Calculated properties

BeSrGeO$_4$ (I$\bar{4}$, #82) by r²SCAN -> germanium 4s occupation number per atom 0.6, occupied Ge 4s band centre relative to the VBM -6.54 eV, germanium 4p occupation number per atom 1.0, occupied Ge 4p band centre relative to the VBM -3.44 eV, oxygen 2p occupation number per atom 5.1, occupied O 2p band centre relative to the VBM -1.67 eV
Zn$_3$NF$_3$ (Pm$\bar{3}$m, #221) by r²SCAN -> zinc 3d occupation number per atom 10, occupied Zn 3d band centre relative to the VBM -5.37 eV, nitrogen 2p occupation number per atom 4.9, occupied N 2p band centre relative to the VBM -2.24 eV, fluorine 2p occupation number per atom 5.8, occupied F 2p band centre relative to the VBM -5.40 eV
CdNaGe (Imm2, #44) by r²SCAN -> cadmium 4d occupation number per atom 10, Cd 4d-band center vs. E$_F$ (occupied states) -9.50 eV, germanium 4s occupation number per atom 1.7, Ge 4s-band center vs. E$_F$ (occupied states) -8.55 eV, germanium 4p occupation number per atom 3.6, Ge 4p-band center vs. E$_F$ (occupied states) -2.63 eV
ThPdBa$_2$O$_6$ (Fm$\bar{3}$m, #225) by r²SCAN -> thorium 5f occupation number per atom 0.8, occupied Th 5f band centre relative to the VBM -1.80 eV, oxygen 2p occupation number per atom 4.9, occupied O 2p band centre relative to the VBM -2.02 eV
Ga$_6$LaCa$_2$ (P6/mmm, #191) by r²SCAN -> lanthanum 5d occupation number per atom 2.0, La 5d-band center vs. E$_F$ (occupied states) -1.97 eV, lanthanum 4f occupation number per atom 0.1, La 4f-band center vs. E$_F$ (occupied states) -1.54 eV, gallium 4s occupation number per atom 1.0, Ga 4s-band center vs. E$_F$ (occupied states) -6.75 eV
C$_{22}$H$_{26}$F$_4$I$_2$N$_4$O$_2$ (P$\bar{1}$, #2) by r2SCAN+rVV10 -> carbon 2p occupation number per atom 2.7, occupied C 2p band centre relative to the VBM -5.01 eV, hydrogen 1s occupation number per atom 0.7, occupied H 1s band centre relative to the VBM -5.35 eV, oxygen 2p occupation number per atom 4.7, occupied O 2p band centre relative to the VBM -2.94 eV
RhFe$_3$As$_8$ (P2/m, #10) by r²SCAN -> arsenic 4p occupation number per atom 3.4, As 4p-band center vs. E$_F$ (occupied states) -3.92 eV
C$_8$H$_{14}$CuN$_4$O$_6$ (P2$_1$, #4) by r2SCAN+rVV10 -> nitrogen 2p occupation number per atom 4.0, occupied N 2p band centre relative to the VBM -5.83 eV, hydrogen 1s occupation number per atom 0.5, occupied H 1s band centre relative to the VBM -6.57 eV
Ag3AuSe3 (P-1) by r²SCAN -> silver 4d occupation number per atom 9.7, Ag 4d-band center vs. E$_F$ (occupied states) -4.16 eV, gold 5d occupation number per atom 9.5, Au 5d-band center vs. E$_F$ (occupied states) -3.82 eV, selenium 4p occupation number per atom 4.6, Se 4p-band center vs. E$_F$ (occupied states) -3.05 eV
RbTlB$_2$H$_8$ (R$\bar{3}$m, #166) by r²SCAN -> boron 2p occupation number per atom 2.8, occupied B 2p band centre relative to the VBM -1.30 eV, hydrogen 1s occupation number per atom 1.0, occupied H 1s band centre relative to the VBM -2.53 eV
Ga$_3$Cu$_4$Sc$_2$ (Cmce, #64) by r²SCAN -> scandium 3d occupation number per atom 1.8, Sc 3d-band center vs. E$_F$ (occupied states) -1.93 eV, copper 3d occupation number per atom 9.7, Cu 3d-band center vs. E$_F$ (occupied states) -3.56 eV, gallium 4s occupation number per atom 1.2, Ga 4s-band center vs. E$_F$ (occupied states) -7.01 eV
Cu$_2$UO$_{10}$As$_2$ (C2/m, #12) by r2SCAN+U -> arsenic 4s occupation number per atom 0.5, occupied As 4s band centre relative to the VBM -8.77 eV, arsenic 4p occupation number per atom 1.2, occupied As 4p band centre relative to the VBM -4.86 eV, oxygen 2p occupation number per atom 4.8, occupied O 2p band centre relative to the VBM -2.55 eV
ScMnCuSe$_3$ (P2$_1$/m, #11) by r²SCAN -> copper 3d occupation number per atom 9.7, occupied Cu 3d band centre relative to the VBM -2.70 eV, manganese 3d occupation number per atom 5.3, occupied Mn 3d band centre relative to the VBM -3.72 eV, scandium 3d occupation number per atom 1.7, selenium 4p occupation number per atom 4.9
AgPd$_4$Mg (Cmmm, #65) by r²SCAN -> palladium 4d occupation number per atom 9.5, Pd 4d-band center vs. E$_F$ (occupied states) -2.33 eV, silver 4d occupation number per atom 9.8, Ag 4d-band center vs. E$_F$ (occupied states) -4.72 eV
Pt$_9$LaCa$_2$ (R$\bar{3}$m, #166) by r²SCAN -> lanthanum 5d occupation number per atom 2.0, La 5d-band center vs. E$_F$ (occupied states) -3.43 eV, lanthanum 4f occupation number per atom 0.2, La 4f-band center vs. E$_F$ (occupied states) -2.35 eV, platinum 5d occupation number per atom 9.0, Pt 5d-band center vs. E$_F$ (occupied states) -3.34 eV
C8HKN4O2 (P21/c) by r2SCAN+rVV10 -> nitrogen 2p occupation number per atom 3.6, occupied N 2p band centre relative to the VBM -4.00 eV, hydrogen 1s occupation number per atom 0.5, occupied H 1s band centre relative to the VBM -8.75 eV
MoRa$_2$F$_8$ (C2/m, #12) by r2SCAN+U -> molybdenum 4d occupation number per atom 3.4, occupied Mo 4d band centre relative to the VBM -3.88 eV, fluorine 2p occupation number per atom 5.7, occupied F 2p band centre relative to the VBM -3.74 eV
BiS (P-3m1) by r2SCAN+rVV10 -> bismuth 6s occupation number per atom 1.9, Bi 6s-band center vs. E$_F$ (occupied states) -11.09 eV, bismuth 6p occupation number per atom 2.5, sulfur 3p occupation number per atom 4.6, S 3p-band center vs. E$_F$ (occupied states) -3.68 eV
Eu6SeO12 (R-3) by r²SCAN -> europium 5d occupation number per atom 1.1, occupied Eu 5d band centre relative to the VBM -3.12 eV, europium 4f occupation number per atom 6.2, occupied Eu 4f band centre relative to the VBM -0.96 eV, selenium 4p occupation number per atom 1.5, occupied Se 4p band centre relative to the VBM -6.63 eV
In$_3$ZnBa (I$\bar{4}$m2, #119) by r²SCAN -> indium 5p occupation number per atom 2.6, In 5p-band center vs. E$_F$ (occupied states) -2.58 eV
Rh$_3$Ru$_3$Ta$_2$ (Pmmm, #47) by r²SCAN -> tantalum 5d occupation number per atom 3.8, Ta 5d-band center vs. E$_F$ (occupied states) -3.02 eV, ruthenium 4d occupation number per atom 7.2, Ru 4d-band center vs. E$_F$ (occupied states) -2.61 eV, rhodium 4d occupation number per atom 8.2, Rh 4d-band center vs. E$_F$ (occupied states) -3.02 eV
C$_{16}$H$_{20}$Cl$_2$CuN$_4$O$_{10}$ (P$\bar{1}$, #2) by r2SCAN+rVV10 -> nitrogen 2p occupation number per atom 3.6, occupied N 2p band centre relative to the VBM -5.27 eV, hydrogen 1s occupation number per atom 0.6, occupied H 1s band centre relative to the VBM -5.58 eV, copper 3d occupation number per atom 9.3, occupied Cu 3d band centre relative to the VBM -2.10 eV
RhMgTeO$_6$ (P$\bar{3}$1c, #163) by r²SCAN -> rhodium 4d occupation number per atom 7.0, Rh 4d-band center vs. E$_F$ (occupied states) -3.11 eV, tellurium 5s occupation number per atom 0.8, Te 5s-band center vs. E$_F$ (occupied states) -10.20 eV, tellurium 5p occupation number per atom 1.2, Te 5p-band center vs. E$_F$ (occupied states) -6.42 eV
Ir$_2$Ti$_3$Si$_3$ (Cmcm, #63) by r²SCAN -> titanium 3d occupation number per atom 2.9, Ti 3d-band center vs. E$_F$ (occupied states) -1.91 eV, iridium 5d occupation number per atom 8.1, Ir 5d-band center vs. E$_F$ (occupied states) -3.83 eV, silicon 3p occupation number per atom 3.0, Si 3p-band center vs. E$_F$ (occupied states) -4.20 eV
ZnCuRuSc (Pmmm, #47) by r²SCAN -> zinc 3d occupation number per atom 9.9, Zn 3d-band center vs. E$_F$ (occupied states) -7.37 eV
Al$_3$Cr$_4$Ta$_2$C$_3$ (C2/c, #15) by r²SCAN -> carbon 2p occupation number per atom 3.2, C 2p-band center vs. E$_F$ (occupied states) -5.04 eV
Ir$_9$MnCr$_2$ (P$\bar{1}$, #2) by r²SCAN -> chromium 3d occupation number per atom 5.0, Cr 3d-band center vs. E$_F$ (occupied states) -2.35 eV, manganese 3d occupation number per atom 5.6, Mn 3d-band center vs. E$_F$ (occupied states) -2.97 eV, iridium 5d occupation number per atom 7.9, Ir 5d-band center vs. E$_F$ (occupied states) -3.76 eV
ThTlCsBr$_6$ (P$\bar{3}$1c, #163) by r2SCAN+rVV10 -> thorium 5f occupation number per atom 0.6, occupied Th 5f band centre relative to the VBM -0.93 eV, bromine 4p occupation number per atom 5.4, occupied Br 4p band centre relative to the VBM -1.26 eV
CrAgSrTe$_3$ (P2$_1$/m, #11) by r2SCAN+rVV10 -> silver 4d occupation number per atom 9.9, occupied Ag 4d band centre relative to the VBM -4.82 eV, chromium 3d occupation number per atom 4.8, occupied Cr 3d band centre relative to the VBM -2.61 eV, tellurium 5s occupation number per atom 1.8, occupied Te 5s band centre relative to the VBM -11.44 eV
Pd$_2$CaSr (Amm2, #38) by r²SCAN -> palladium 4d occupation number per atom 9.7, Pd 4d-band center vs. E$_F$ (occupied states) -2.44 eV
In$_9$Ni$_4$La$_{11}$ (Cmmm, #65) by r²SCAN -> lanthanum 5d occupation number per atom 2.2, La 5d-band center vs. E$_F$ (occupied states) -1.87 eV, lanthanum 4f occupation number per atom 0.2, La 4f-band center vs. E$_F$ (occupied states) -1.18 eV, nickel 3d occupation number per atom 8.8, Ni 3d-band center vs. E$_F$ (occupied states) -1.81 eV
BiPr$_2$Rb$_3$S$_6$ (C2/m, #12) by r2SCAN+rVV10 -> sulfur 3p occupation number per atom 4.9, occupied S 3p band centre relative to the VBM -1.28 eV